Computed values

Within r2SCAN, AlPb3 (#187) is found to have a near-Fermi-level density of states (DOS, window half-width ≈ 0.2 eV) of 0.542 states/eV per atom and a ⟨v_F⟩ of 9.932 10⁵ m/s.
Within r2SCAN, FeLaSi (#129) (+1% uniaxial strain along [110]) is found to have a near-Fermi-level density of states (DOS, window half-width ≈ 0.2 eV) of 0.909 states/eV per atom, a total energy per atom referenced to zero strain of 1.162 meV/atom and a uniaxial tensile stress (negative in compression) of 1.867 GPa.
Within PW91, Hf2N5Ru2V (#139) (on the lattice of Hf2Ti2VN5) (remark: doubtful: the cells may be in different spin or electronic states, so their differences needn't come from the stated change) is found to have a near-Fermi-level density of states (DOS, window half-width ≈ 0.2 eV) of 0.563 states/eV per atom.
C2MoSi (#115) (+2% biaxial strain in the (001) plane) was studied in PBE, where its near-Fermi-level density of states (DOS, window half-width ≈ 0.2 eV) equals 0.692 states/eV per atom, its ⟨v_F⟩ equals 3.770 10⁵ m/s, its total energy per atom referenced to zero strain equals 7.623 meV/atom and its average of the two in-plane principal stresses (tension taken as positive) equals 5.075 GPa.
A nanosheet of SSeTi (+2.4% uniaxial strain in its plane, at right angles to a shortest lattice vector) was studied in r2SCAN, where its near-Fermi-level density of states (DOS, window half-width ≈ 0.2 eV) equals 0.189 states/eV per atom, its total energy per atom referenced to zero strain equals 4.230 meV/atom and its σ_2D (uniaxial, tensile positive) equals 1.714 N/m.
Re2FeB2 (P4/mbm) was studied in r2SCAN+rVV10, where its near-Fermi-level density of states (DOS, window half-width ≈ 0.2 eV) equals 0.632 states/eV per atom.
HfIrSi2 (#51) was studied in PBE, where its near-Fermi-level density of states (DOS, window half-width ≈ 0.2 eV) equals 0.549 states/eV per atom.
Within r2SCAN, BaIrO4Sr (#107) (+2.4% biaxial strain in the (001) plane) is found to have a near-Fermi-level density of states (DOS, window half-width ≈ 0.2 eV) of 0.567 states/eV per atom, a total energy per atom referenced to zero strain of 15.84 meV/atom and an average of the two in-plane principal stresses (tension taken as positive) of 6.769 GPa.
Co2TaW2 (#139) was studied in PBE, where its near-Fermi-level density of states (DOS, window half-width ≈ 0.2 eV) equals 1.143 states/eV per atom.
CHf5N4 (#166) (-1.5% biaxial strain in the (0001) plane) was studied in LDA, where its near-Fermi-level density of states (DOS, window half-width ≈ 0.2 eV) equals 0.271 states/eV per atom, its total energy per atom referenced to zero strain equals 9.052 meV/atom and its average of the two in-plane principal stresses (tension taken as positive) equals -8.223 GPa.
Within PBE, Zr2TiN3 (P-3m1) (-0.5% biaxial strain in the (0001) plane) is found to have a near-Fermi-level density of states (DOS, window half-width ≈ 0.2 eV) of 0.343 states/eV per atom.
AsCuF3Li4 (#191) was studied in revPBE, where its near-Fermi-level density of states (DOS, window half-width ≈ 0.2 eV) equals 0.455 states/eV per atom.
Within revPBE, manganese selenide (#194) (at 8 GPa) (remark: not the ground state) is found to have a near-Fermi-level density of states (DOS, window half-width ≈ 0.2 eV) of 0.675 states/eV per atom, a ⟨v_F⟩ of 4.019 10⁵ m/s, a spin polarization ratio near the Fermi energy of 1.94 % and a maximum local spin moment of 3.771 Bohr magnetons.
GeReSe4 (P3m1) (at 1.5 GPa) was studied in LDA, where its near-Fermi-level density of states (DOS, window half-width ≈ 0.2 eV) equals 0.692 states/eV per atom, its spin polarization ratio near the Fermi energy equals 38.61 % and its maximum local spin moment equals 0.518 Bohr magnetons.
IrPt6Rh (#187) (-3.6% biaxial strain in the (0001) plane, other dimensions held) was studied in rev-vdW-DF2, where its near-Fermi-level density of states (DOS, window half-width ≈ 0.2 eV) equals 1.540 states/eV per atom.
Within PBE, a sheet of TaWS4 (+2.25% uniaxial strain in its plane, at right angles to a shortest lattice vector, other dimensions held) is found to have a near-Fermi-level density of states (DOS, window half-width ≈ 0.2 eV) of 0.393 states/eV per atom, a total energy per atom referenced to zero strain of 6.107 meV/atom and a σ_2D (uniaxial, tensile positive) of 2.825 N/m.
Within LDA, a nanosheet of Hf4MoSe10 is found to have a near-Fermi-level density of states (DOS, window half-width ≈ 0.2 eV) of 0.453 states/eV per atom.
Within PBE, TiTaCo6 (P4/mmm) (+3% biaxial strain in the (100) plane) is found to have a near-Fermi-level density of states (DOS, window half-width ≈ 0.2 eV) of 1.080 states/eV per atom, a spin polarization ratio near the Fermi energy of -71.80 %, a maximum local spin moment of 1.118 Bohr magnetons, a total energy per atom referenced to zero strain of 14.29 meV/atom and an average of the two in-plane principal stresses (tension taken as positive) of 6.273 GPa.
Within r2SCAN, Cr2N5Ti3 (#12) (+1.6% biaxial strain in the (010) plane) is found to have a near-Fermi-level density of states (DOS, window half-width ≈ 0.2 eV) of 0.332 states/eV per atom, a spin polarization ratio near the Fermi energy of -12.78 % and a maximum local spin moment of 2.560 Bohr magnetons.
Within LDA, AgCuPd2 (#225) (remark: doubtful) is found to have a near-Fermi-level density of states (DOS, window half-width ≈ 0.2 eV) of 0.547 states/eV per atom.
A nanosheet of O6TeW was studied in PBEsol (remark: doubtful), where its near-Fermi-level density of states (DOS, window half-width ≈ 0.2 eV) equals 0.221 states/eV per atom.
O3PbRu (#221) was studied in PW91, where its near-Fermi-level density of states (DOS, window half-width ≈ 0.2 eV) equals 0.578 states/eV per atom, its spin polarization ratio near the Fermi energy equals -4.80 % and its maximum local spin moment equals 0.845 Bohr magnetons.
Within SCAN, a nanosheet of S2Se4Ta3 is found to have a near-Fermi-level density of states (DOS, window half-width ≈ 0.2 eV) of 0.491 states/eV per atom.
Within PBEsol, Ge6PbSi (#38) (+1.6% uniaxial strain along [010]) (remark: doubtful: the k-mesh, or the interpolation on it, may be too coarse) is found to have a near-Fermi-level density of states (DOS, window half-width ≈ 0.2 eV) of 0.083 states/eV per atom.
Within PBE, O4TaW (#65) is found to have a near-Fermi-level density of states (DOS, window half-width ≈ 0.2 eV) of 0.450 states/eV per atom.
Within PBEsol, AgCrSeTe (#160) (at 2 GPa) is found to have a near-Fermi-level density of states (DOS, window half-width ≈ 0.2 eV) of 0.422 states/eV per atom, a ⟨v_F⟩ of 3.695 10⁵ m/s, a spin polarization ratio near the Fermi energy of 97.03 % and a maximum local spin moment of 3.068 Bohr magnetons.
Within rev-vdW-DF2, NbS2Te2W (#156) (-1.5% uniaxial strain along [11-20]) is found to have a near-Fermi-level density of states (DOS, window half-width ≈ 0.2 eV) of 0.662 states/eV per atom.
Ag4CaSb2 (#166) was studied in r2SCAN, where its near-Fermi-level density of states (DOS, window half-width ≈ 0.2 eV) equals 0.127 states/eV per atom.
Pd4Co2Si3 (Amm2) was studied in PBEsol, where its near-Fermi-level density of states (DOS, window half-width ≈ 0.2 eV) equals 0.601 states/eV per atom, its spin polarization ratio near the Fermi energy equals -18.98 % and its maximum local spin moment equals 0.353 Bohr magnetons.
Within LDA, AlCuInMn (#99) is found to have a near-Fermi-level density of states (DOS, window half-width ≈ 0.2 eV) of 0.436 states/eV per atom, a ⟨v_F⟩ of 3.984 10⁵ m/s, a spin polarization ratio near the Fermi energy of 1.91 % and a maximum local spin moment of 2.454 Bohr magnetons.
Within r2SCAN, Cu2Te2Tl (#139) is found to have a near-Fermi-level density of states (DOS, window half-width ≈ 0.2 eV) of 0.335 states/eV per atom.
Ru6Ge2Si (P-6) (-0.5% biaxial strain in the (0001) plane) was studied in PBEsol, where its near-Fermi-level density of states (DOS, window half-width ≈ 0.2 eV) equals 0.799 states/eV per atom, its total energy per atom referenced to zero strain equals 0.955 meV/atom and its average of the two in-plane principal stresses (tension taken as positive) equals -2.122 GPa.